Task: estimate the PBEsol ΔSCF on r2SCAN+rVV10 geometries result for a surface Hf atom (bonded to 6 O, and to O of the adsorbate; 1.6 Å below the adsorbate-free surface's top heavy atom) beside reacted acetic acid (split into C2H3O2 (on Hf) and H (on N)) on aminated monoclinic HfO2(001), with 3.8 bridging NH2 and 3.8 bridging OH per nm² (coverage 0.95 per nm²) (remark: its lab check passed, but had no case like this; the surface is metastable, as it has a lower form; its calibration, in a metal, may not carry over; other products may be lower; less sure for a transition metal in a compound).
Answer: binding energy E_b of the hafnium 4f7/2 level with respect to the vacuum level of the surface without adsorbates (calibrated to one measured line) 20.56 eV